* CaMnIrO4 in P2/m, No. 10: vdW-DF-cx magnetic moment per atom 0.57 μB per atom
* PdSnSe4 in P2/m, No. 10, two-dimensional crystal, 3 layers thick: r²SCAN+rVV10 electron affinity 5.30 eV